{"compound": "MnVO4", "space_group": "Cmmm", "system": "(100) surface, 12.6 Å film", "method": "HSEsol", "largest spin moment on one atom [μB]": 2.635}
{"compound": "hafnium titanium vanadium oxide (HfTi2VO8)", "space_group": "No. 2", "method": "PW91", "largest spin moment on one atom [μB]": 0.889}
{"compound": "Sc3Hf2ZrFeTe2", "space_group": "No. 38", "method": "DFT (PBE)", "remark": "doubtful", "largest spin moment on one atom [μB]": 0.411}
{"compound": "scandium gallium aluminum nitride (Sc4GaAl3N8)", "space_group": "No. 6", "system": "neutral Al-site vacancy (V_Al) (site 1 of 3), 32-atom cell", "method": "DFT (PBEsol)", "largest spin moment on one atom [μB]": 0.145}